Simulation summary

Crystal & Space group & Case & lab value & Theory & Remark & Result \\
\hline
Al$_3$FeSc$_4$ & P4/mmm, tetragonal & double counting: fixed, bands: r2scan, kelvin: 600 & - & r2SCAN+DMFT at 600 K with a fixed double counting, paramagnetic & - & DMFT gap in the paramagnetic phase 0.0 eV; ratio of the DMFT effective mass to the band mass 1.20; γ per formula unit (DMFT) 9.4 mJ/(mol K²); maximum persistent local magnetic moment along one axis in the paramagnetic state (DMFT) 0.35 Bohr magnetons; largest equal-time local moment ⟨m_z²⟩^(1/2) from dynamical mean-field theory (DMFT) 1.70 Bohr magnetons \\
GaTi$_3$C$_2$ MAX phase & - & - & - & PBEsol+DMFT at 600 K with a fixed double counting, paramagnetic & - & DMFT gap in the paramagnetic phase 0.0 eV; ratio of the DMFT effective mass to the band mass 1.11; γ per formula unit (DMFT) 4.9 mJ/(mol K²); DMFT instantaneous local magnetic moment 1.532 Bohr magnetons; DMFT local moment m$_{loc}$ on long timescales 0.08 Bohr magnetons \\
G-phase Al$_{16}$Co$_7$Ti$_6$ & - & - & - & PBEsol+DMFT at 600 K with a fixed double counting, paramagnetic & - & DMFT gap in the paramagnetic phase 0.0 eV; ratio of the DMFT effective mass to the band mass 1.31; γ per formula unit (DMFT) 83.3 mJ/(mol K²); largest equal-time local moment ⟨m_z²⟩^(1/2) from dynamical mean-field theory (DMFT) 1.67 Bohr magnetons; DMFT local moment m$_{loc}$ on long timescales 0.30 Bohr magnetons \\
Co$_2$Ge & Pnma, orthorhombic & - & Co2Ge (hexagonal, P63/mmc): band gap 0 eV (metallic, no gap) & r2SCAN+DMFT at 600 K with a fixed double counting, paramagnetic & - & DMFT gap in the paramagnetic phase 0.0 eV; largest equal-time local moment ⟨m_z²⟩^(1/2) from dynamical mean-field theory (DMFT) 1.43 Bohr magnetons; maximum persistent local magnetic moment along one axis in the paramagnetic state (DMFT) 0.34 Bohr magnetons \\
orthorhombic MnFeP & Pnma & double counting: fixed, bands: r2scan, kelvin: 600 & - & r2SCAN+DMFT at 600 K with a fixed double counting, paramagnetic & - & DMFT gap in the paramagnetic phase 0.0 eV; DMFT local moment m$_{loc}$ on long timescales 2.49 Bohr magnetons; largest equal-time local moment ⟨m_z²⟩^(1/2) from dynamical mean-field theory (DMFT) 2.95 Bohr magnetons \\
Al$_5$Ni$_2$Nd$_3$ & P4/mbm, tetragonal & - & - & r2SCAN+DMFT at 600 K with a fixed double counting, paramagnetic & 4f levels left out; 4f moments left out & DMFT gap in the paramagnetic phase 0.0 eV; ratio of the DMFT effective mass to the band mass 1.05; γ per formula unit (DMFT) 5.6 mJ/(mol K²); largest equal-time local moment ⟨m_z²⟩^(1/2) from dynamical mean-field theory (DMFT) 0.97 Bohr magnetons; maximum persistent local magnetic moment along one axis in the paramagnetic state (DMFT) 0.01 Bohr magnetons \\
Ga$_2$FeMn & Pmmm, orthorhombic & double counting: fixed, bands: pbesol, kelvin: 600 & - & PBEsol+DMFT at 600 K with a fixed double counting, paramagnetic & - & DMFT gap in the paramagnetic phase 0.0 eV; maximum persistent local magnetic moment along one axis in the paramagnetic state (DMFT) 2.97 Bohr magnetons; largest equal-time local moment ⟨m_z²⟩^(1/2) from dynamical mean-field theory (DMFT) 3.25 Bohr magnetons \\
ullmannite-type PdSbS & - & - & - & PBEsol+DMFT at 600 K with a fixed double counting, paramagnetic & - & DMFT gap in the paramagnetic phase 0.0 eV; ratio of the DMFT effective mass to the band mass 1.04; γ per formula unit (DMFT) 1.9 mJ/(mol K²); largest equal-time local moment ⟨m_z²⟩^(1/2) from dynamical mean-field theory (DMFT) 0.82 Bohr magnetons; maximum persistent local magnetic moment along one axis in the paramagnetic state (DMFT) 0.00 Bohr magnetons \\
G-phase Co$_{16}$Ta$_6$Ge$_7$ & - & - & - & r2SCAN+DMFT at 600 K with a fixed double counting, paramagnetic & - & DMFT gap in the paramagnetic phase 0.0 eV; ratio of the DMFT effective mass to the band mass 1.38; γ per formula unit (DMFT) 93.4 mJ/(mol K²); largest equal-time local moment ⟨m_z²⟩^(1/2) from dynamical mean-field theory (DMFT) 1.40 Bohr magnetons; maximum persistent local magnetic moment along one axis in the paramagnetic state (DMFT) 0.21 Bohr magnetons \\
Ga$_4$Ti$_2$Zr & I4/mmm, tetragonal & - & - & PBEsol+DMFT at 600 K with a fixed double counting, paramagnetic & - & DMFT gap in the paramagnetic phase 0.0 eV; ratio of the DMFT effective mass to the band mass 1.20; γ per formula unit (DMFT) 14.3 mJ/(mol K²); DMFT instantaneous local magnetic moment 1.653 Bohr magnetons; DMFT local moment m$_{loc}$ on long timescales 0.23 Bohr magnetons \\
GaFeGe & Fddd, orthorhombic & - & - & r2SCAN+DMFT at 600 K with a fixed double counting, paramagnetic & - & DMFT gap in the paramagnetic phase 0.0 eV; largest equal-time local moment ⟨m_z²⟩^(1/2) from dynamical mean-field theory (DMFT) 1.90 Bohr magnetons; maximum persistent local magnetic moment along one axis in the paramagnetic state (DMFT) 0.90 Bohr magnetons \\
FeMn$_3$Si$_4$ & R3, rhombohedral & - & - & r2SCAN+DMFT at 600 K with a fixed double counting, paramagnetic & - & DMFT gap in the paramagnetic phase 0.0 eV; largest equal-time local moment ⟨m_z²⟩^(1/2) from dynamical mean-field theory (DMFT) 1.89 Bohr magnetons; maximum persistent local magnetic moment along one axis in the paramagnetic state (DMFT) 0.53 Bohr magnetons \\
Mn2Co3Si & P63/mmc & double counting: fixed, bands: pbesol, kelvin: 600 & - & PBEsol+DMFT at 600 K with a fixed double counting, paramagnetic & - & DMFT gap in the paramagnetic phase 0.0 eV; DMFT local moment m$_{loc}$ on long timescales 3.47 Bohr magnetons; largest equal-time local moment ⟨m_z²⟩^(1/2) from dynamical mean-field theory (DMFT) 3.65 Bohr magnetons \\
Mn$_5$Ge & Cmmm, orthorhombic & - & - & PBEsol+DMFT at 600 K with a fixed double counting, paramagnetic & - & DMFT gap in the paramagnetic phase 0.0 eV; largest equal-time local moment ⟨m_z²⟩^(1/2) from dynamical mean-field theory (DMFT) 3.40 Bohr magnetons; maximum persistent local magnetic moment along one axis in the paramagnetic state (DMFT) 3.14 Bohr magnetons \\
Mn$_2$SiB$_2$ & Cmmm, orthorhombic & - & - & PBEsol+DMFT at 600 K with a fixed double counting, paramagnetic & - & DMFT gap in the paramagnetic phase 0.0 eV; ratio of the DMFT effective mass to the band mass 2.67; γ per formula unit (DMFT) 47.0 mJ/(mol K²); largest equal-time local moment ⟨m_z²⟩^(1/2) from dynamical mean-field theory (DMFT) 2.10 Bohr magnetons; DMFT local moment m$_{loc}$ on long timescales 0.98 Bohr magnetons \\
ScCo4Ge6 & I-42m & - & - & PBEsol+DMFT at 600 K with a fixed double counting, paramagnetic & - & DMFT gap in the paramagnetic phase 0.0 eV; ratio of the DMFT effective mass to the band mass 1.20; γ per formula unit (DMFT) 13.8 mJ/(mol K²); largest equal-time local moment ⟨m_z²⟩^(1/2) from dynamical mean-field theory (DMFT) 1.35 Bohr magnetons; maximum persistent local magnetic moment along one axis in the paramagnetic state (DMFT) 0.10 Bohr magnetons \\